DFT results

SnSb2Te4(0001)/SrO(100) heterojunction by r²SCAN+rVV10 with HSE06 band edges -> valence band offset ΔEv (positive if lower in the substrate) 0.654 eV, conduction band offset ΔEc (positive if lower in the substrate) -3.90 eV
TlAlF4(001)/KAlF4(001) heterojunction by r²SCAN+rVV10 with HSE06 band edges -> valence band offset ΔEv (positive if lower in the substrate) 2.25 eV, conduction band offset ΔEc (positive if lower in the substrate) -2.18 eV